Zr5Mn4Au (space group P4/mmm) / r²SCAN + SOC / orbital moments (spins along c, Au) 0.005 μB / orbital moments (spins along a, Au) 0.011 μB
Ca7Al10 (space group R-3m) / r2SCAN / permittivity at 633 nm (ε1) -2.4 / permittivity at 633 nm (ε2) 20
Sr4LaTe5 (space group I4/mmm) / r²SCAN+rVV10 / resistivity times mean free path along worst axis 409 ×10⁻¹⁶ Ω m²
MnCoAl2 (space group P4/mmm) / r2SCAN / elastic constant (C11) 245 GPa / elastic constant (C12) 33.0 GPa / elastic constant (C13) 88.7 GPa / elastic constant (C33) 162 GPa / elastic constant (C44) 142 GPa / elastic constant (C66) 125 GPa
ErNi5Si3 (space group Pnma) / r2SCAN / plasma frequency 2.75 eV / rms Fermi velocity 2.96 ×10⁵ m/s / resistivity times mean free path 20.7 ×10⁻¹⁶ Ω m² / lowest plasma frequency 1.95 eV / highest plasma frequency 3.73 eV / resistivity times mean free path along best axis 11.8 ×10⁻¹⁶ Ω m²
Cu3Ag (space group P4/mmm) / r2SCAN / reflectance (450 nm) 59 % / reflectance (550 nm) 67 % / reflectance (633 nm) 78 % / reflectance (650 nm) 81 %
CrRh2Te4 (space group C2/m) / r2SCAN / bulk modulus 64 GPa
ScRu2In (space group Fm-3m) / r2SCAN / electrons per atom (filled shells, Sc 3d) 1.8 / band centre from the Fermi level (filled shells, Sc 3d) -1.88 eV / electrons per atom (filled shells, Ru 4d) 7.5 / band centre from the Fermi level (filled shells, Ru 4d) -1.56 eV / electrons per atom (filled shells, In 5s) 1.1 / band centre from the Fermi level (filled shells, In 5s) -6.30 eV